DFT results

Calculations on an O atom (bonded to 2 In and 2 Ga; 2.68 Å from the defect) at an O vacancy holding two H (charge +2; as one H on metal and a hydroxyl; the missing O was bonded to 2 In and 2 Ga; nearest metals Ga at 1.7 Å, In at 2.3 Å, In at 2.4 Å, Ga at 2.6 Å and In at 3.5 Å) in a-InGaZnO (In:Ga:Zn = 3:2:1) with HSE06 on r2SCAN geometries (remark: such values missed their lab check; a learned potential made the glass) yield a quadrupole coupling C_Q of ¹⁷O of 3.75 MHz. With r2SCAN, we obtain for an O atom (bonded to 2 Ga and 2 Zn at 1.86 to 2.21 Å) in amorphous ternary oxide containing gallium and zinc in a mole ratio of 1 to 1 (defect-free, melt-quenched sample 5) (remark: such values missed their lab check; a learned potential made the glass) a quadrupole coupling C_Q of ¹⁷O of 2.70 MHz and a field-gradient asymmetry η of 0.41. Calculations on an O atom (bonded to 1 In and 2 Ga; 2.94 Å from the defect) at an O vacancy (charge 0; the missing O was bonded to 3 Ga; nearest metals Ga at 1.5 Å, Ga at 1.6 Å, Ga at 2.3 Å, In at 3.5 Å and Ga at 3.7 Å) in amorphous ternary oxide containing indium and gallium in a mole ratio of 1 to 5 with LAK on r2SCAN geometries (remark: such values missed their lab check; a learned potential made the glass; the sign means little, as η is near 1) yield a quadrupole coupling C_Q of ¹⁷O of 4.79 MHz. With LAK on r2SCAN geometries, we obtain for an O atom (bonded to 3 Ga; 3.95 Å from the defect) at interstitial H (charge -1; as a hydroxyl; nearest metals Zn at 2.4 Å, Ga at 2.5 Å, In at 2.6 Å, Zn at 2.7 Å and Zn at 2.7 Å) in amorphous In-Ga-Zn oxide (In:Ga:Zn = 1:4:1) (remark: such values missed their lab check; a learned potential made the glass; it may ionize in a larger cell; metals trap two of the electrons, and in HSE06 such forms are almost never as stable as charge +1) a quadrupole coupling C_Q of ¹⁷O of 4.02 MHz.